* bare Co(0001) slab, C atom (bonded to H and 2 C) of intact adsorbed PhSH, coverage = 1.19/nm2: r2SCAN ΔSCF on r2SCAN+rVV10 geometries (remark: not checked against measurements; at best metastable, as a reacted form is lower) core-level C 1s binding-energy shift (relative to C bonded to H and 2 C in gaseous PhSH, 1.39 and 1.39 Å from its heavy neighbours, after adding the adsorbate-free surface's work function) -0.39 eV, initial-state part of the C 1s shift (relative to C bonded to H and 2 C in gaseous PhSH, 1.39 and 1.39 Å from its heavy neighbours, after adding the adsorbate-free surface's work function) 2.45 eV, final-state (screening) part of the C 1s shift (relative to C bonded to H and 2 C in gaseous PhSH, 1.39 and 1.39 Å from its heavy neighbours, after adding the adsorbate-free surface's work function) -2.84 eV